Computed values

Ra<sub>2</sub>SrSeS<sub>2</sub> [C2/c, no. 15] by PBEsol (remark: doubtful) → harmonic average of the effective mass of holes over crystal directions 0.654 mₑ
ZrTi<sub>3</sub>Pd<sub>2</sub> [Amm2, no. 38] by HSE06 → bulk modulus 145 GPa